DFT results

Within r2SCAN+rVV10 on rescaled r2SCAN geometries, Br trapped at a vacancy of N in Ti<sub>2</sub>N (space group No. 136) (Br adjacent to 6 Ti) (remark: not checked against measurements) is found to have a binding energy of interstitial Br to the vacancy (positive if they attract, without zero-point energy) of 1.80 eV and a binding energy of interstitial Br to the vacancy (positive if they attract, with zero-point energy from r2SCAN) of 1.80 eV.